compound & case & functional & remark & solution energy (against a free Ru atom) [eV] \\
\hline
added Ru atom in a-SrTiO$_3$ & charge state +3, E$_F$ at midgap, averaged over the lowest-energy site of each cell & DD-PBE0 on r2SCAN geometries & not checked against measurements; a learned potential made the glass & -4.19 \\